First-principles data

Formula, Case, Functional, Remark, Ground-state q_Bader(O) [e], Atoms-in-molecules (AIM) charge on O with the core vacancy present and its charge counted [e]
OH-terminated amorphous Al2O3 (7.2 OH nm⁻²), "surface O atom (bonded to H and 2 Al; donating an H bond to O; 2.5 Å below the adsorbate-free surface's top heavy atom) beside intact adsorbed SiH2I2, 0.90 nm⁻² coverage", r2SCAN on r2SCAN+rVV10 geometries, "one small patch, and a learned potential made the glass; the surface is metastable, as it has a lower form; partly dissociated, with a bond stretched by over 18%; a bond of the surface opens", -1.57, -0.92
α-cristobalite SiO2(101) with 4.9 single silanols per nm², "surface O atom (bonded to H and Si, and to Al of the adsorbate; donating an H bond to O; 0.1 Å below the adsorbate-free surface's top heavy atom) beside the adsorbed product of the step Al-O-H* + Hf(NMe2)4 → Al-O-Hf(NMe2)3* + HNMe2 (earlier: AlMe3 monomer binds at O-H and loses Me as CH4, then H2O replaces the grafted group's Me with OH, releasing CH4 (twice)), coverage 0.61 per nm²", r2SCAN on r2SCAN+rVV10 geometries, the product may have lower forms, -1.54, -0.94
hydroxylated (-111) surface of monoclinic HfO2 with 2.3 terminal and 2.3 bridging OH groups per nm², "surface O atom (bonded to H and Hf, and to Zr of the adsorbate; level with the adsorbate-free surface's top heavy atom) beside intact adsorbed Zr(NMe2)4, 0.76 nm⁻² coverage", r2SCAN on r2SCAN+rVV10 geometries, "at best metastable, as a reacted form is lower", -1.30, -0.82